DFT results

| Crystal | Symmetry | System | Theory | Remark | Result |
|---|---|---|---|---|---|
| Pb2UO5 | C2/c | (100) slab, against: water | HSE06, as a correction to r2SCAN+rVV10 | - | ionisation energy by HSE06 6.04 eV; electron affinity by HSE06 2.92 eV |
| CsCaGeTe3 | P-31m | (0001) slab | HSE06, as a correction to r2SCAN+rVV10 | - | ionisation energy by HSE06 2.76 eV; electron affinity by HSE06 at the most stable face 0.45 eV |
| Cd5(SH)S4Br | Pmn21 | (010) surface | HSE06, as a correction to r2SCAN+rVV10 | - | ionisation energy by HSE06 8.07 eV; electron affinity by HSE06 at the most stable face 5.71 eV |
| BiInF8 | C2 | (001) slab | HSE06, as a correction to r2SCAN+rVV10 | the crystal distorts in a learned potential | ionisation energy by HSE06 11.18 eV; electron affinity by HSE06 at the most stable face 7.58 eV |
| WMoO6 | P-1 | (1-10) surface | HSE06, with the vacuum from r2SCAN+rVV10 | - | ionisation energy by HSE06 8.91 eV; electron affinity by HSE06 5.73 eV |
| Li2CdSiTe3Se | Cm | (110) slab, against: water | HSE06, as a correction to r2SCAN+rVV10 | from the mean of two faces 0.6 eV apart; about 0.8 eV more on a face of like energy; a learned potential puts a cut that couldn't be used 0.05 J/m² lower | ionisation energy by HSE06 5.64 eV; electron affinity by HSE06 3.47 eV |
| ZnNiF6 | R-3 | (01-12) slab | HSE06, as a correction to r2SCAN+rVV10 | - | ionisation energy by HSE06 11.62 eV; electron affinity by HSE06 7.90 eV |
| NiV2O6 | C2/m | (001) surface | HSE06, as a correction to r2SCAN+U+rVV10 | - | ionisation energy by HSE06 7.74 eV; electron affinity by HSE06 at the most stable face 4.20 eV |